Computed values

monoclinic hafnium oxide (space group P21/c), pair made of a substitutional Sn impurity at the Hf site and a substitutional N impurity at the O site, charge +2, spin 1/2, on the O site with 3 Hf at a mean 2.08 Å, about C1 symmetry, nucleus: Hf with 7 O at 2.03 to 2.25 Å, 3.08 Å from the atom with the most spin / DD-PBE0 on HSE06 geometries (remark: the isotropic part lacks core polarization) / isotropic hyperfine coupling constant of ¹⁷⁷Hf: 26.1 MHz / axial part (A∥ − A_iso)/2 of the ¹⁷⁷Hf hyperfine tensor: 2.71 MHz